Ti2CaSrO6 (R3) / HSE06 (remark: doubtful: it includes the strain energy of another functional's geometry) / energy of mixing from CaTiO3 and SrTiO3 in the R-3 structure: 1.168 meV/atom